Simulation summary

LAK run on orthorhombic Hf0.5Zr0.5O2 MIM capacitor with (111)-oriented TiN electrodes, 5.6 added O atoms per nm² and one Zr replaced by Ti, distance 3.0 Å to the electrode's outermost atomic plane, interface 2, bonds to 6 O, 6.3×10¹³ cm⁻² (remark: one site in one model; not checked against measurements) finished: formation energy (E_F = electrode Fermi level, μ_Ti and μ_Zr from hcp Ti and hcp Zr) = 0.65 eV
DFT (r2SCAN) run on C on N's site in a stack of monoclinic HfO2(010) between TiN(001) electrodes with 7.5 more O per nm², outermost electrode layer at interface 1, site coordinated by 5 Ti, 9.4×10¹³ cm⁻² (remark: one site in one model; not checked against measurements) finished: defect formation energy (DFE) at the electrode's E_F, w.r.t. C(graphite) and molecular N2 = 2.48 eV
DFT (r2SCAN) run on Ti substituting for Ta in a stack of amorphous Ta2O5 sandwiched between TiN(001) electrodes, with 5.2 nm⁻² of excess O, 2.6 Å from the outermost electrode layer at interface 1, site with 1 N + 6 O nearest neighbours, areal density 8.6×10¹³ cm⁻² (remark: one site in one model; not checked against measurements) finished: formation energy at the electrode's Fermi level (against hcp Ti and bcc Ta) = -0.17 eV
DFT (r2SCAN) run on Sc on Al's site in a stack of amorphous Al2O3 between Mo(110) electrodes with 6.2 more O per nm², 2.4 Å from the electrode's outer plane at interface 1, at a site bonded to 5 O, 8.9×10¹³ per cm² (remark: one site in one model; not checked against measurements) finished: formation energy at the electrode's Fermi level (against hcp Sc and fcc Al) = -1.32 eV
LAK run on Ti substituting for Al in a stack of amorphous Al2O3 sandwiched between TiN(001) electrodes, with 5.2 nm⁻² of excess O, 4-fold O-coordinated site in a-Al2O3, 9.4 Å from the electrode's outermost plane at interface 1, 8.6×10¹³ cm⁻² (remark: one site in one model; includes a wider rearrangement of the stack; a lone defect's would differ; not checked against measurements) finished: formation energy at the electrode's Fermi level (against hcp Ti and fcc Al) = 0.28 eV